Computed values

ordered Ga0.5Al0.5P (#160) by r2SCAN => density 3.22 g/cm³, energy above competing phases 3 meV/atom, cohesive energy 3.93 eV/atom
HfZr2N3 (I4/mmm), wavelength: 633, thickness: 10 by r2SCAN => least plasma energy over polarisations 5.20 eV, width of the clear window above the lowest plasmon 0.25 eV, reflectance at 633 nm 90 %, plasmonic quality −ε1/ε2 at 633 nm 3.71, lightness L* 95, redness a* -1
NaSrCoH4 (sodium strontium cobalt hydride) (#119) by r2SCAN => density 3.16 g/cm³, energy above competing phases 143 meV/atom, cohesive energy 2.72 eV/atom
elpasolite K2LiScF6 (Fm-3m) by r2SCAN => formation energy -3.61 eV/atom
Pd4AuBi2 intermetallic (#12) by r2SCAN+rVV10 => spin polarisation of the current, negative for the minority spin 0.0 %, root-mean-square Fermi velocity 5.49 10⁵ m/s, lowest plasma frequency of any direction 3.41 eV, resistivity times mean free path 14.8 10⁻¹⁶ Ω m², resistivity times mean free path, along the best axis 12.6 10⁻¹⁶ Ω m², resistivity times mean free path, along the worst axis 22.4 10⁻¹⁶ Ω m²
Na4SnS4 (sodium tin sulfide) (#114) by r2SCAN+rVV10 => lowest optical vibration at Γ 58 cm⁻¹, highest vibration at Γ, with the longitudinal shift 371 cm⁻¹, polar coupling factor 1/ε∞ − 1/ε0 0.1277
KLi2PS4 (#121), temperature: 300 by Boltzmann equation in PET-MAD, on a structure that the potential relaxed and DFT didn't => share of the lattice thermal conductivity that is tunnelling between modes at 300 K by the Boltzmann equation in a learned potential 7 %, share of the heat-carrying phonons' scattering that is by four-phonon collisions at 300 K by the Boltzmann equation in a learned potential 12 %, free path beyond which half of the heat is carried at 300 K by the Boltzmann equation in a learned potential 19.6 nm
Cs2PdH4 (I4/mmm) by r2SCAN => density 3.60 g/cm³, energy above competing phases -29 meV/atom, cohesive energy 2.46 eV/atom
CaAlSnH (calcium aluminum tin hydride) (#156) by r2SCAN+rVV10 => net magnetic moment 0.00 μB/atom
BiSF (#31) by vdW-DF-cx => density 8.08 g/cm³
CrAsO4 (#65), transition: Néel by r2SCAN fit to orders, Monte Carlo => Néel temperature by the fit to orders 72 K
MgAl2SiAs4 (#82) by r2SCAN, of the electrons alone, at long wavelengths => birefringence 0.009, refractive index 2.932
half-Heusler LiMgP (F-43m) by r2SCAN => volume 18.0 Å³/atom
Ca3B2N4 (#64) by r2SCAN => volume 14.4 Å³/atom
fergusonite YNbO4 by HSE06 => calculated least direct gap 5.44 eV, density 5.56 g/cm³, energy above competing phases -99 meV/atom; vs observed: optical gap = 4.4 eV (luminescence excitation spectrum), density = 5.52 g/cm³
ZrHgCd intermetallic (#216) by r2SCAN => volume 23.6 Å³/atom
Na3CoH6 (sodium cobalt hydride) (#148) by r2SCAN => electronic permittivity 3.32, lowest optical vibration at Γ 53 cm⁻¹, highest vibration at Γ, with the longitudinal shift 1971 cm⁻¹
YTh3 intermetallic (#166) by r2SCAN => density 10.08 g/cm³, energy above competing phases 28 meV/atom, cohesive energy 5.46 eV/atom, states at Fermi level 1.24 per eV per atom
YAlSi (Cmcm) by r2SCAN => spin polarisation of the current, negative for the minority spin 0.0 %
KLiSeO4 (#9) by r2SCAN => net magnetic moment 0.00 μB/atom
CaCuZnP2 (calcium copper zinc phosphide) (#156) by r2SCAN => volume 18.1 Å³/atom
hexagonal HoGaO3 (#185) by HSE06 (remark: 4f levels left out) => calculated least direct gap 4.78 eV
Nd3CuSnS7 (neodymium copper tin sulfide) (#173) by r2SCAN, for one domain at 0 K => size of the longitudinal piezoelectric coefficient d along c 88.0 pC/N
BiAl(BO3)2 (#167) by r2SCAN => electronic permittivity 3.91, lowest optical vibration at Γ 80 cm⁻¹, highest vibration at Γ, with the longitudinal shift 1393 cm⁻¹